First-principles data

Calculations on the reaction Al(C2H5)2Br* → Al(C2H5)Br* + C2H5* on Al-terminated D0₂₃-ZrAl3(110) with optB88-vdW//rev-vdW-DF2 (remark: this method puts whole depositions too far uphill) yield a ΔE of reaction with adsorbates at infinite separation of -0.08 eV. With rev-vdW-DF2//r2SCAN+rVV10, we obtain for the etch step H(g) → H (on the site's neighbour Si), with the surface's Si-Si parted (the first reaction of H• near the Si-Si chain bond of (*Si)(*SiH)2SiH) on Si(110) with a single hydrogen atom chemisorbed on each first-layer silicon atom (1.25 nm² cell) (remark: not checked against measurements) an energy of the product state with respect to the non-interacting reactants of -1.03 eV. With RPBE//r2SCAN+rVV10, we obtain for the reaction ZrCl4 → ZrCl3* + Cl* (dissociative adsorption) on bare β-Si3N4(0001) (1.50 nm² cell) (remark: not checked against measurements; other bonds change too) a ΔE from reactants at infinite separation to product of -3.58 eV. With RPBE//r2SCAN+rVV10, we obtain for the reaction CH3* + H* → CH4(g) (recombinative desorption) at two bonded surface atoms (Ga-CH3 and Sb-H) on otherwise clean GaAs(110) (1.35 nm² cell) (remark: not checked against measurements) an E_rxn to fully separated products of -0.99 eV, a ΔEr to the adsorbed product state, prior to desorption of -0.85 eV and a desorption energy of the volatile product of -0.14 eV.